DFT results

RbCl in No. 166, Rb-site Ba, under +1% of biaxial strain in the (111) plane, 12.5% Ba by LDA (remark: doubtful: it relaxed to a cell whose proportions differ from the given one's by over 8%) => net spin magnetisation per cell 0.281 Bohr magnetons, maximum local spin moment 0.128 Bohr magnetons